polar orthorhombic (Pca21) HfO2 with Ce on 6.25% of the cation sites, (001) film at 0% biaxial strain, one quasi-random Hf30Ce2O64 cell, uniform polarization reversal through the tetragonal structure by LDA (remark: the same calculation in r2SCAN+rVV10 missed its lab check; real films switch at far lower fields) => intrinsic coercive field from the maximum slope of the switching path, forward 16.4 MV/cm, homogeneous-switching coercive field from the path's steepest slope, backward 15.2 MV/cm
a-SiO₂ (4.1 OH/nm²), reaction O-H* + Ru(chd)(CO)3 → O-Ru(CO)3(chd·H)* (Ru(chd)(CO)3 = tricarbonyl(1,3-cyclohexadiene)ruthenium) at a full inhibitor layer of trimethoxy(propyl)silane (bound by Si(nPr)(OMe)3 + H* → SiC5H13O2* + CH4O; 2.8 per nm²), 10 Pa gas pressure, 1.45 nm² cell by transition-state theory on HSE06-D3(BJ)//r²SCAN+rVV10 (remark: not checked against measurements; from a constrained structure, not a true saddle; one patch of a glass that a learned potential made; the final products' energy is unknown; the slab has a lower form; with estimated vibrations) => common logarithm of the net per-site reaction rate in s⁻¹ at 150 °C, competition from other reactions ignored -68.7, common logarithm of the net per-site reaction rate in s⁻¹ at 250 °C, competition from other reactions ignored -55.9, common logarithm of the net per-site reaction rate in s⁻¹ at 350 °C, competition from other reactions ignored -47.2
splitting by F⁻, with water as the solvent, of the Zr–N bond in the Zr(OH)₃-NHZr(OH)₃ cluster used to model the oxidised surface of a nitride of zirconium, 3 extra explicit H2O, [etchant] = 1 M, incoming ligand coordinates to the metal first by ωB97M-V/SMD//B3LYP-D4 (remark: this method missed its lab check; includes the metal's uptake of water; the metal may hold too few waters; forms with a further bridge, which can be much lower, were left out) => Gibbs energy change ΔG for forming the prereaction complex from the separated reactants at 25 °C -123.3 kJ/mol, ΔG of TS1 for Zr-F bond formation at 25 °C with respect to the separate reactants -110.5 kJ/mol, Gibbs free energy of the intermediate (bond intact, new non-water ligand on the metal) relative to the separated reactants at 25 °C -172.3 kJ/mol, ΔG‡(TS2) with respect to the separated reactants for Zr–N bond scission at 25 °C -114.2 kJ/mol, ΔG of the product complex vs. separated reactants (25 °C) -201.4 kJ/mol
first transition state in the aqueous cleavage of the Ge-Si bond of Ge(SiH3)(OH)2-SiH3 (a cluster model of SiGe) by HF with HCl, 3 further explicit waters, etchant at 1 mol/L, its parts already together, associative path; at this point: Ge-F forms and H transfer by ωB97M-V/SMD//B3LYP-D4 => Wiberg bond index (WBI) for the Ge-Si bond to the departing group 0.95, IAO partial charge of the central Ge 0.80 e, IAO charge on the leaving Si 0.47 e, Wiberg bond order of the Ge–F bond being formed 0.19
ABC-type thermal ALD of Ru on Ru(0001) (A = Ru(EtCp)2, B = O₂, C = CH₃OH), doses: 10 Pa for 2 s then 100 Pa for 10 s then 100 Pa for 10 s, with 5 s purges by a mean-field microkinetic model on r²SCAN+rVV10//rev-vdW-DF2 (worse than guessing on published processes) (remark: this model missed its lab check; the model has no sink for the precursor's carbon, so any that stays limits growth; self-limited growth) => net Ru GPC at 300 °C 1.2 atoms/nm², net Ru GPC at 400 °C 0.70 atoms/nm²
clean Ru(0001) vs. a-Si₃N₄ bearing 4.3 NH₂/nm² and 4.3 NH/nm², initial uptake of bis(ethylcyclopentadienyl)ruthenium after the inhibitor butanal (100 Pa; a layer with a one-molecule gap in each cell wherever it stays), under 10 Pa of precursor by transition-state theory on optB88-vdW//r²SCAN+rVV10 (no better than guessing on published processes) (remark: r2SCAN+rVV10 missed its lab check on sticking probabilities; first steps on ideal surfaces, not a film's selectivity; one patch of a glass that a learned potential made; the slab has a lower form; this approach missed its lab check on selectivity; uptake on Ru(0001) may be too high; uptake on Si3N4 is rough) => orders of magnitude by which uptake on Ru(0001) is faster than on Si₃N₄ at 150 °C 20.4, orders of magnitude by which uptake on Ru(0001) is faster than on Si₃N₄ at 250 °C 17.5, orders of magnitude by which uptake on Ru(0001) is faster than on Si₃N₄ at 350 °C 15.2
wurtzite GaN with Zn on 4.17% of the cation sites and Ti on 4.17% of the cation sites, stress-free, one quasi-random Ga44Zn2Ti2N48 cell, uniform polarization reversal through the layered hexagonal structure by r²SCAN (remark: the same calculation in r2SCAN+rVV10 missed its lab check; real films switch at far lower fields) => intrinsic coercive field from the maximum slope of the switching path, forward 36.4 MV/cm, homogeneous-switching coercive field from the path's steepest slope, backward 35.8 MV/cm
V_O near the SiO₂/Si₃N₄ interface, 0.2 angstroms inside the Si₃N₄ (amorphous) from interface 1 by r²SCAN (remark: one site in one model; one charge is only metastable; the defect moves or rebonds away from this site; the same calculation in HSE06 missed its lab check) => (+1/0) charge transition level above the VBM of amorphous Si₃N₄ -1.31 eV
Ti-substituted Hf₀.₅Zr₀.₅O₂ with the tetragonal P42/nmc structure and an Ti cation fraction of 18.8%, fully relaxed Hf₁₃Zr₁₃Ti₆O₆₄ supercell, one special quasi-random structure by HSE06 on r²SCAN+rVV10 geometries (remark: not checked against measurements; the tetragonal cell is distorted, and is tetragonal only on average) => computed band gap (counting any defect levels) 4.75 eV
gaseous SiMe2(nPr), name: dimethyl(propyl)silicon by ωB97M-V without VV10//ωB97X-D3(BJ) (remark: not checked against measurements) => mean electronic polarisability at zero frequency 14.3 Å3
dissociative electron attachment to gas-phase SeH(SiH₃) yielding H⁻ and Se(SiH₃) by ωB97M-V//ωB97X-D3(BJ) (remark: not checked against measurements) => minimum energy thermochemically required for the reaction at 0 K 2.45 eV
substitutional Ga at a site 2.2 Å below the Ta(110) surface by rev-vdW-DF2 (remark: this method missed its lab check on pure metals) => substitutional incorporation energy (Ga source: gaseous GaH₃ minus 3/2 H₂, Ta sink: crystalline Ta) -1.40 eV, impurity segregation energy, E(this site) − E(same site type 4.6 Å deep) 0.34 eV